{"compound": "gaseous ReO3Br", "system": "name: bromotrioxorhenium", "method": "ωB97M-V//ωB97X-D3(BJ)", "Br 4p share of the orbital emptied by vertical ionization [%]": 78, "O 2p share of the orbital emptied by vertical ionization [%]": 21, "root-mean-square radius of the orbital emptied by vertical ionization [Å]": 1.8}
{"compound": "low-density a-InGaZnO4 model with ρ = 4.75 g·cm⁻³", "system": "O atom (bonded to 2 In and 1 Ga; 3.03 Å from the defect) at interstitial H (charge -1; as H on metal; nearest metals In at 1.9 Å, In at 1.9 Å, Ga at 3.2 Å, Ga at 3.2 Å and Zn at 3.3 Å)", "method": "LAK on r2SCAN geometries", "remark": "such values missed their lab check; a learned potential made the glass; usually not the lowest form at this charge; includes a lasting rearrangement of the glass", "quadrupole coupling C_Q of ¹⁷O [MHz]": 3.96}